Simulation summary

- Li₂CuSbS₄ in #7, -2% biaxial strain parallel to (001): PBEsol strong-absorption onset (α = 10 μm⁻¹) 1.507 eV, reflectance at 589 nm 19.28 %, n(589 nm) 2.330, optical extinction coefficient at a wavelength of 589 nm 0.676, n(193 nm) 2.087, optical extinction coefficient at a wavelength of 193 nm 1.786
- LaBi₂O₄Cl in #123, +1% biaxial strain parallel to (001): PBEsol strong-absorption onset (α = 10 μm⁻¹) 3.352 eV, reflectance at 589 nm 21.26 %, n(589 nm) 2.708, optical extinction coefficient at a wavelength of 589 nm 0.084, n(193 nm) 1.760, optical extinction coefficient at a wavelength of 193 nm 1.919
- InAl₃BP₅ in #160, using the InAl₃BAs₅ cell parameters: PBEsol strong-absorption onset (α = 10 μm⁻¹) 2.200 eV, reflectance at 589 nm 35.09 %, n(589 nm) 3.868, optical extinction coefficient at a wavelength of 589 nm 0.374, n(193 nm) 1.116, optical extinction coefficient at a wavelength of 193 nm 2.521
- Ge₂Bi₂S₅ in #164, +1.2% biaxial strain parallel to (0001): r2SCAN+rVV10 strong-absorption onset (α = 10 μm⁻¹) 1.550 eV, reflectance at 589 nm 50.26 %, n(589 nm) 5.181, optical extinction coefficient at a wavelength of 589 nm 1.861, n(193 nm) 0.858, optical extinction coefficient at a wavelength of 193 nm 1.705